Simulation summary

| crystal | symmetry | functional | mean atomic volume [Å³/atom] |
|---|---|---|---|
| Cu3PAs | P-6m2 | DFT-PBEsol | 16.8 |